DFT results

Sc2MgO4 (R3m, no. 160); PBEsol; orientationally averaged effective hole mass (harmonic average): 1.014 mₑ; VRH shear modulus G: 60.43 GPa; modulus of elasticity (Hill average): 159.9 GPa; c11: 258.1 GPa; c12: 155.8 GPa
GeTiO4 (Cmmm, no. 65); r2SCAN; V/N: 10 Å³/atom
BaZnO2 (Cmcm, no. 63), (010) in-plane biaxial strain of +2%; PET-OMAD-S (machine-learned potential); E(ε) − E(0): 5.471 meV atom⁻¹; average in-plane normal stress (+ tensile, − compressive): 2.855 GPa
InGa6P7 (R3m, no. 160); GFN1-xTB (tight binding); V/N: 23 Å³/atom
BaZrWO6 (P312); CHGNet 0.3.0+D3(BJ) (machine-learned potential) (remark: without LO-TO splitting); maximum zone-center phonon frequency (no LO-TO splitting): 733 cm^-1
Sr2Ca2Ru4SiGe3 (I4mm); PBEsol; formation energy per atom: -0.5 eV atom⁻¹
Al8NP7 (P-4m2, no. 115), at p = 3 GPa; r2SCAN; V/N: 18 Å³/atom
Ga2AlB2N5 (Cm, no. 8); HSE06; formation energy per atom: -0.8 eV atom⁻¹
CdGa2O4 (Fd-3m, no. 227), cell parameters taken from CdIn2O4; r2SCAN; ⟨d_NN⟩: 2.158 Å; mean Ga-site bond distance (CN = 6): 2.133 Å
CuInSn (P4/nmm, no. 129); PET-OMat-S (machine-learned potential); c44: 15.01 GPa; ν_H: 0.346; isotropic aggregate V_P: 3.334 km/s; speed of sound (shear waves, polycrystal): 1.617 km/s; θ_D from the mean sound velocity: 192.5 K
HgCd4SeTe4 (R3m, no. 160), (0001) in-plane biaxial strain of +0.75%; HSE06; computed VBM–CBM gap: 0.8 eV
YPb2 (Cmcm, no. 63); PBEsol (remark: without LO-TO splitting); maximum zone-center phonon frequency (no LO-TO splitting): 153 cm^-1